First-principles data

NbCu (space group R3̄m, No. 166) | PBE+SOC | density of states within about 0.2 eV of the Fermi level: 0.854 states/eV per atom | mean Fermi velocity: 5.358 10⁵ m/s